{"formula": "LaTaP2Cl2", "sg": "R-3m", "case": "at 6 GPa", "xc": "DFT (PBE)", "lattice constant a [Å]": 4.725, "lattice constant c [Å]": 19.65, "density [g/cm³]": 5.936, "mean distance to the nearest neighbour [Å]": 2.567, "shortest distance from La to its first shell of neighbours [Å]": 2.881, "longest distance from La to its first shell of neighbours [Å]": 3.070}
{"formula": "SnZrHfS₆", "sg": "P3m1", "case": "at a pressure of 8 GPa", "xc": "DFT (PBE)", "lattice constant a [Å]": 4.382, "lattice constant c [Å]": 10.73, "density [g/cm³]": 5.406, "mean distance to the nearest neighbour [Å]": 2.580, "shortest distance from Sn to its first shell of neighbours [Å]": 2.757, "longest distance from Sn to its first shell of neighbours [Å]": 2.781}